compound & system & functional & remark & result \\
\hline
C on Hf's site near the interface of amorphous HfO2 on amorphous InGaZn4O7 & 1.2 Å into the amorphous HfO2 from interface 1, at a site bonded to 5 O, Fermi level at the VBM of amorphous InGaZn4O7, against graphite and hcp Hf & DFT (r2SCAN) & one site in one model; includes a wider rearrangement of the stack; not checked against measurements & defect formation energy in charge state +2 5.86 eV; defect formation energy in charge state +1 7.05 eV \\
Mo(CH3C(O)CC(CH3)O)(acac) adsorbed on Mo(110) precovered with 11.4 O per nm² & 1.75 nm² cell, acac: acetylacetonate & rev-vdW-DF2 & this method missed its lab check on clean surfaces; the layer rearranges into a higher form than its reference, and a lower one may exist; an adsorbed state may be short-lived; the layer has a lower arrangement that the search missed & ΔE$_{form}$ (ref. Mo(s), CH$_{4}$(g), H$_{2}$O(g), H$_{2}$(g)) 9.56 eV; change in E$_{ads}$ with respect to the pristine surface (positive = less strongly bound) 4.06 eV \\
Al(C5H7O2)(CH$_{3}$) adsorbed on Ru(10$\bar{1}$1) & acac: acetylacetonate & r2SCAN+rVV10//rev-vdW-DF2 & the same calculation in rev-vdW-DF2 missed its lab check & ΔE$_{form}$ (ref. Al(s), CH$_{4}$(g), H$_{2}$O(g), H$_{2}$(g)) 1.46 eV \\
vacant O site near the boundary between non-crystalline ZrO$_{2}$ and non-crystalline Al$_{2}$O$_{3}$ & 0.6 Å into the amorphous ZrO$_{2}$ from interface 1, site bonded to 3 Zr, E$_{F}$ at the VBM of amorphous ZrO$_{2}$, vs. O$_{2}$ molecules & HISS & one site in one model; not checked against measurements & defect formation energy in charge state 0 6.09 eV \\
H_i in a-Sn-Zn-O (Sn:Zn = 1:2) & O of the OH group coordinated to 2 Sn + 1 Zn, avg. of 3 sites, ε$_{F}$ at CBM, vs. 1/2 H$_{2}$ & hybrid DFT (HSE06) & a learned potential made the glass; not checked against measurements & formation energy in charge state +1 -0.68 eV \\
Rh(211) precovered with 15.0 O/nm², with cyclo[C(CCH)CCHCHCH] adsorbed & slab area 1.07 × 10⁻¹⁴ cm² per cell & RPBE//rev-vdW-DF2 & the same calculation in rev-vdW-DF2 missed its lab check on clean surfaces; the surface itself rearranges; the search may have missed a lower arrangement of the layer & formation energy (reference species: CH$_{4}$(g), H$_{2}$(g)) 12.63 eV; change in E$_{ads}$ with respect to the pristine surface (positive = less strongly bound) 3.33 eV \\
cyclo[C(O)CCH2CHCCCH2CH2] adsorbed on Ir(100) & - & RPBE//rev-vdW-DF2 & the same calculation in rev-vdW-DF2 missed its lab check & E$_{f}$ [H$_{2}$O(g)/CH$_{4}$(g)/H$_{2}$(g) reference] 9.96 eV \\
SiCl adsorbate on a tetragonal WSi$_{2}$(112) slab with Si termination and a pre-existing Si adlayer of 14.5 atoms/nm² & slab area 1.24 × 10⁻¹⁴ cm² per cell & r2SCAN+rVV10//rev-vdW-DF2 & the same calculation in rev-vdW-DF2 missed its lab check on clean surfaces; the surface itself rearranges; the layer rearranges into a lower form than its reference; the search may have missed a lower arrangement of the layer & E$_{f}$ [SiH$_{4}$(g)/HCl(g)/H$_{2}$(g) reference] -1.62 eV; change in E$_{ads}$ with respect to the pristine surface (positive = less strongly bound) -0.46 eV \\